Computed values

The (10-10) surface of FrRb2Br3 [P-3m1] (17.1 Å film) was studied in GGA-PBEsol, where its calculated energy gap equals 2.99 eV.
The (100) surface of MgY2Cu2 [P4/mbm] (7.6 Å film) was studied in HSE, where its calculated energy gap equals 0.00 eV.
Within r²SCAN, the (11-20) surface of trigonal Al4CuAg2Ir [P3m1] (8.4 Å film) is found to have a calculated energy gap of 0.00 eV.
Within HSE12s+SOC, the (001) surface of orthorhombic CuTaGe [Pnma] (11.1 Å film) is found to have a calculated energy gap of 0.00 eV.
Within HSE, monoclinic AlY4Cl5 [C2/m] is found to have a calculated energy gap of 0.00 eV.
rhombohedral Sn4CuCo2 [R-3m] was studied in HSE03, where its calculated energy gap equals 0.00 eV.
Within OFR2, a (001) surface slab of GaZn2Ag8 (about 12 Å thick (on the ordered crystal's own axes)) is found to have a calculated energy gap of 0.00 eV.
The (010) surface of orthorhombic Zn6Ni5Ir [Cmmm] (18.3 Å film) was studied in HSE, where its calculated energy gap equals 0.00 eV.